Computed values

aluminum (Al) (Fm-3m, #225), B hopping between interstitial positions, B<sub>2</sub>H<sub>6</sub>/H<sub>2</sub> atmosphere at 1 bar per gas, treated as a dilute solid solution with no compound precipitation by r2SCAN + harmonic transition-state theory (remark: this method missed its lab check on diffusivities; beyond the dilute limit, so only a formal value) → common logarithm of the permeability coefficient in atoms per metre per second at 800 °C 16.8
the gas-phase dissociative electron attachment e⁻ + GaMeF → GaMe + F⁻ by CCSD(T)//ωB97X-D3(BJ) (remark: not checked against measurements) → thermochemical threshold E<sub>th</sub>(0 K) 0.66 eV
atomic O adsorbed on Mo(110) precovered with 1.7 PhEt per nm², 1.75 nm² cell, PhEt: ethylbenzene by rev-vdW-DF2 (remark: the search may have missed a lower arrangement of the layer) → closest O(ads)–Mo(surf) contact 2.06 Å
ruthenium aluminide (RuAl) (Pm-3m, #221), (501) surface plane, unreconstructed, vicinal to Al-ended (100), second lowest-energy edge termination in PBEsol at midway chemical potentials, whose least coordinated atom is Al with 8 neighbours, with 0.5 fewer Al atoms per period than the crystal and its terraces would have by GGA-PBEsol (remark: not checked against measurements) → surface formation energy (chemical potentials midway between the pure elements' limits) 1.75 J/m²
polar orthorhombic (Pca21) ZrO2 with Sn on 12.5% of the cation sites, stress-free, one quasi-random Zr28Sn4O64 cell, single domain, axis 1 the long one and 3 along the polarization as counted from fluorite by GGA-PBEsol (remark: not checked against measurements) → second-order elastic constant C11 279 GPa, second-order elastic constant C22 358 GPa, second-order elastic constant C33 342 GPa, second-order elastic constant C23 110 GPa, second-order elastic constant C13 67 GPa, second-order elastic constant C12 109 GPa
Ti cluster (n = 2) deposited on α-cristobalite SiO<sub>2</sub>(101) with 4.9 Q³ (single) silanols per nm², lowest-energy 3D or upright configuration by r2SCAN+rVV10 → shortest intracluster Ti–Ti distance 1.94 Å, closest contact with a surface O atom 2.24 Å, sum of the Bader charges of the cluster atoms 0.38 e, cluster-projected net spin moment, Hirshfeld scheme 2.0 Bohr magnetons, cluster–support adhesion energy, E<sub>adh</sub> (gas-phase cluster fixed in the adsorbed geometry as reference, positive for binding) 1.53 eV
gas-phase electron-impact dissociative ionization CF<sub>3</sub>OO + e⁻ → O⁺ + CF<sub>3</sub>O + 2e⁻, parent molecule: trifluoromethylperoxyl radical by PBE0-D3(BJ)//ωB97X-D3(BJ) (remark: not checked against measurements) → thermochemical threshold E<sub>th</sub>(0 K) 16.45 eV
bare (0001) face of ruthenium, reaction HfCl4 → HfCl3* + Cl* at a full inhibitor layer of benzenethiol (bound by PhSH → C6H5* + S* + ½ H2; 1.9 per nm²), less one molecule per cell,, 1.57 nm² of surface per supercell by r2SCAN+rVV10 → q<sub>Bader</sub> of the reacting Hf atom at the transition state 2.09 e, q<sub>Bader</sub> of the reacting Cl atom at the transition state -0.52 e
CH<sub>3</sub>CH(ads) → CH<sub>2</sub>CH(ads) + H(ads) on the Rh(211) surface by rev-vdW-DF2 → stretched C-H bond length in the TS geometry (bond breaking) 1.55 Å, magnitude of the TS imaginary frequency with the slab atoms held fixed 832 cm⁻¹, q<sub>ads</sub>(TS), net Bader charge -0.15 e, ΔZPE‡ (forward) -0.11 eV
non-crystalline SiC hydrogenated to 42 at.% H (cell formula Si<sub>40</sub>C<sub>44</sub>H<sub>60</sub>), reaction Si-CH3 + NH3 → Si-NH2 + CH4 of one molecule with one Si-CH3 bond, attack at Si in 4-fold C coordination, breaking a typical 1.89 Å bond to C, which has 3 H and 1 Si nearest neighbors and bond angles of 104°, 109° and 122° with that bond by rev-vdW-DF2 on r2SCAN+rVV10 geometries (remark: barely checked against measurements; the glass is a bond-switching model; probably about 0.2 eV too low, to judge by coupled cluster on molecules) → transition-state energy relative to the gas-phase molecule and pristine glass 2.38 eV, barrier to reaction from the molecule's energetically most favourable state beside the bond 2.68 eV
Ga–Ga pair (neutral atoms, isolated), lowest electronic state found, classical scattering, repulsive part of the potential, vs. center-of-mass energy by scalar-relativistic ωB97M-V (remark: not checked against measurements) → momentum transfer cross-section σ<sub>mt</sub> at a collision energy of 100 eV 3.67 Å², momentum transfer cross-section σ<sub>mt</sub> at a collision energy of 300 eV 2.34 Å², momentum transfer cross-section σ<sub>mt</sub> at a collision energy of 1000 eV 1.27 Å², momentum transfer cross-section σ<sub>mt</sub> at a collision energy of 3000 eV 0.646 Å²
electron-impact cracking of RuCl2(OH) gas to RuCl(OH)⁺ + Cl + 2e⁻ by ωB97M-V//ωB97X-D3(BJ) (remark: not checked against measurements; a ground state's spin is unsure) → thermochemical threshold E<sub>th</sub>(0 K) 11.77 eV
interstitial O in amorphous Ga-Zn oxide (Ga:Zn = 1:5), at a site where it rests at charge 0 as a peroxide ion, with O bonded to Zn at 2.03 Å, Zn at 2.04 Å, Zn at 2.06 Å, and O bonded to Zn at 1.93 Å, Zn at 2.10 Å by HSE06 (relaxed in HSE06) (remark: a learned potential made the glass; not checked against measurements, and a related check on crystals missed; one site in one model) → effective correlation energy U -0.43 eV
polar orthorhombic (space group No. 29, Pca2_1) Hf<sub>0.5</sub>Zr<sub>0.5</sub>O<sub>2</sub> containing W on 12.5% of cation sites and compensating cation-site vacancies on 6.25% of cation sites, cell and ions relaxed to zero stress, single Zr<sub>14</sub>Hf<sub>12</sub>W<sub>4</sub>O<sub>64</sub> SQS cell, single-domain state, 1 along the long axis, 3 along P measured from the fluorite phase by GGA-PBEsol (remark: not checked against measurements; the polar phase is strongly distorted) → second-order elastic constant C44 59 GPa, second-order elastic constant C55 39 GPa, second-order elastic constant C66 78 GPa
diamond cubic silicon, C–Au defect pair (C<sub>Si</sub>–Au<sub>Si</sub>), net magnetization 1 μB (q = 0), 2 μB (q = -1) by DD-r2SCAN (remark: the spin is unsure; such values missed their lab check) → vertical luminescence energy for conduction-band electron capture, initial defect charge 0 0.46 eV, vertical electron photoionization energy of the defect in charge state -1 0.68 eV, vertical emission energy for radiative capture of a hole by the defect in charge state -1 0.47 eV, E<sub>opt</sub> (vertical), hole photoionization to the valence band from charge 0 0.68 eV
titanium aluminide (TiAl) (P4/mmm, #123), SISF on (111), 1/6[11-2] shift, stretched by 3% perpendicular to the fault, work against the constant load included by RPBE on r2SCAN geometries (remark: the same calculation in r2SCAN missed its lab check) → fault energy per unit area 178 mJ/m²
surface decomposition of CHC* to C2* + H* on the Si termination of CoSi<sub>2</sub>(111) by harmonic transition-state theory on rev-vdW-DF2 (remark: this method missed its lab check on barriers) → log10(k<sub>1</sub>/s⁻¹), forward step, T = 200 °C -0.7, log10(k<sub>1</sub>/s⁻¹), forward step, T = 300 °C 1.8, log10(k<sub>1</sub>/s⁻¹), forward step, T = 400 °C 3.5, log10 of the reverse rate constant in s⁻¹ at 300 °C, per site at unit coverages 5.2
gas-phase dissociative electron attachment e⁻ + AcOMe → CH3OCO + CH3⁻, parent molecule: methyl acetate by B2GP-PLYP-D3(BJ)//ωB97X-D3(BJ) (remark: not checked against measurements) → thermochemical threshold E<sub>th</sub>(0 K) 3.98 eV
non-crystalline HfO<sub>2</sub> with 6.7 surface OH groups per square nanometer, inhibitor layer of 1,3-dimethylimidazol-2-ylidene (bound by IMe + H* → C5H9N2*), 1.19 nm² of surface per supercell by ωB97M-V//r2SCAN+rVV10 (remark: r2SCAN+rVV10 missed its lab check on layers' densities and losses; one more molecule would fit; one patch of a glass that a learned potential made) → differential adsorption reaction energy per molecule, 0 → 0.8 molecules/nm² (negative = exothermic) -1.84 eV, differential adsorption reaction energy per molecule, 0.8 → 1.7 molecules/nm² (negative = exothermic) -1.03 eV
a single As adatom on bare InAs(110) by GGA-PBEsol (remark: the same calculation in r2SCAN+rVV10 missed its lab check on barriers; probably depends on the cell's size) → hopping barrier along the easiest diffusion direction 0.312 eV
Pca2₁ ZrO<sub>2</sub> with 6.25% Y on cation sites, compensated by vacancies on 1.56% of O sites, film orientation (111), biaxial strain -2%, alloy model: one Zr<sub>30</sub>Y<sub>2</sub>O<sub>63</sub> SQS, domain state: single, tensor axes: 1 = long axis, 3 = P direction from the fluorite reference by r²SCAN (remark: not checked against measurements) → second-order elastic constant C44 81 GPa, second-order elastic constant C55 78 GPa, second-order elastic constant C66 114 GPa
the reaction AlH(CH3)I* → AlH(CH3)* + I* on Al-terminated Al3Ta(110) by harmonic transition-state theory on RPBE//rev-vdW-DF2 → log10(k<sub>1</sub>/s⁻¹), forward step, T = 200 °C 8.2, log10(k<sub>1</sub>/s⁻¹), forward step, T = 300 °C 8.9, log10(k<sub>1</sub>/s⁻¹), forward step, T = 400 °C 9.3, log10 of the reverse rate constant in s⁻¹ at 300 °C, per site at unit coverages 10.2, log10 of the reaction probability per gas-surface collision at 300 °C 0.0
SiH<sub>2</sub>I<sub>2</sub> on clean anatase TiO<sub>2</sub>(101), coverage 0.86 per nm², reacted: split into SiH2I (on O and Ti) and I (on Ti), 1 I-Si bond opened by r2SCAN+rVV10 (remark: not checked against measurements; other products may be lower) → energy change on reactive adsorption of the gas-phase molecule (negative if exothermic) -1.65 eV
amorphous In-Ga-Zn oxide (In:Ga:Zn = 4:1:1), O atom (neighbours In at 2.00 Å (which has 5 O), In at 2.06 Å (6 O), In at 2.19 Å (5 O)), defect-free, quenched sample 3, 1 eV broadening, energy scale calibrated to ZnO's measured peak by LAK with a full core hole on r2SCAN geometries (remark: not checked against measurements; a learned potential made the glass) → O K-edge XAS peak cross-section (1st of 5 peaks) 0.88 Mb, O K-edge absorption cross section at the 2nd of 5 peaks 0.63 Mb, O K-edge NEXAFS cross section at the 3rd of 5 maxima 0.60 Mb, O K-edge NEXAFS peak height (absolute cross section, 4th of 5 peaks) 0.55 Mb, O K-edge NEXAFS peak height (absolute cross section, 5th of 5 peaks) 0.38 Mb
hydroxylated wz-ZnO(0001) slab with a bridging OH surface density of 5.6 nm⁻², reaction O-H* + RuO4 → O-RuO3(OH)*, 1.08 nm² periodic slab, gas held at 10 Pa by transition-state theory on optB88-vdW//r2SCAN+rVV10 (remark: r2SCAN+rVV10 missed its lab check on sticking probabilities; a higher saddle may lie on the way; includes a rearrangement of the surface; the path was followed in a higher electronic state; the polar slab has an unscreened field) → Arrhenius activation energy for reaction from the adsorbed state (250 °C) 0.28 eV, common logarithm of the forward reaction rate coefficient (per second, from the adsorbed state) at 250 °C 10.0, log10 of the forward rate per site in s⁻¹ at 250 °C, ignoring the reverse reaction 4.2
gas-phase protolysis Pt(CH3)2(cod) + N2H4 → Pt(NH2NH)(CH3)(cod) + CH4, cod: 1,5-cyclooctadiene by ωB97M-V//ωB97X-D3(BJ) → Eckart transmission coefficient for the highest-energy transition state at 100 °C 9.4, Eckart transmission coefficient for the highest-energy transition state at 200 °C 3.2, Eckart transmission coefficient for the highest-energy transition state at 300 °C 2.1, Eckart transmission coefficient for the highest-energy transition state at 400 °C 1.7
RbTe<sub>2</sub>O<sub>6</sub> (Fd-3m, #227), after r2SCAN structural relaxation by r²SCAN (remark: its Fermi surface is small, so slight doping could change this greatly) → ballistic conductance per unit area across the (001) plane 0.0461 ×10¹⁵ S/m², ballistic conductance per unit area across the (110) plane 0.0506 ×10¹⁵ S/m², ballistic conductance per unit area across the (111) plane 0.0523 ×10¹⁵ S/m²
gas-phase ligand-exchange reaction SnCl<sub>2</sub> + Al(CH<sub>3</sub>)<sub>3</sub> → Sn(CH<sub>3</sub>)Cl + Al(CH<sub>3</sub>)<sub>2</sub>Cl by collision theory for hard spheres 5 Å across (remark: not checked against measurements; no saddle was found, and the real rate may be far lower) → log10 of an upper limit on the rate constant (cm³ molecule⁻¹ s⁻¹) at 100 °C in the high-pressure limit -9.5, log10 of an upper limit on the rate constant (cm³ molecule⁻¹ s⁻¹) at 200 °C in the high-pressure limit -9.5, log10 of an upper limit on the rate constant (cm³ molecule⁻¹ s⁻¹) at 300 °C in the high-pressure limit -9.4, log10 of an upper limit on the rate constant (cm³ molecule⁻¹ s⁻¹) at 400 °C in the high-pressure limit -9.4
zinc-blende AlP (F-43m), C on P's site, charge -1, no free-carrier scattering, 1e20 defects/cm³ by r2SCAN + T-matrix and Boltzmann transport (remark: this method missed its lab check on dopants that give free carriers) → κ<sub>L</sub> (300 K, defect mass perturbation only) 90.5 W m⁻¹ K⁻¹
InGaZnO<sub>4</sub> (amorphous, low density, 4.75 g/cm³), O atom (bonded to 2 In, 1 Ga and 1 Zn; 3.10 Å from the defect) at an O vacancy holding one H (charge -1; as H on metal; the missing O was bonded to 1 In, 1 Ga and 2 Zn; nearest metals Zn at 1.7 Å, Ga at 2.0 Å, Zn at 2.3 Å, In at 2.5 Å and Zn at 3.2 Å) by r²SCAN (remark: not checked against measurements; a learned potential made the glass; it may ionize in a larger cell; metals trap two of the electrons, and in HSE06 such forms are almost never as stable as charge +1; without the cell's charged background, about 0.2 eV higher per unit of positive charge; with the core hole its sign may differ) → ΔE<sub>B</sub>(O 1s, initial state) with respect to the pristine-film O average 0.03 eV, defect-induced initial-state shift in the O 1s binding energy of the same atom 0.13 eV
bixbyite Y<sub>2</sub>O<sub>3</sub>(111) with 3.1 bridging OH nm⁻², after Cl substitution of 0.5 OH nm⁻², reaction OH(surface) + HCl(g) → Cl(surface) + H2O(g), periodic surface cell, 1.94 nm² in area by HSE06//r2SCAN+rVV10 (remark: not checked against measurements) → coverage-averaged reaction energy, 0 → this coverage -1.10 eV
HZO (HfZrO<sub>4</sub>) (P-1, #2), Mg at an interstitial site (Mg<sub>i</sub>), ordered alloy by DD-RSH-CAM (remark: the carriers may be the host's own; a lower state may be missing; a charge may not be stable; this method missed its lab check) → transition level ε(2+/+) measured from the VBM 5.45 eV, transition level ε(2+/+) measured down from the CBM 1.06 eV, transition level ε(+/0) measured from the VBM 5.62 eV, transition level ε(+/0) measured down from the CBM 0.90 eV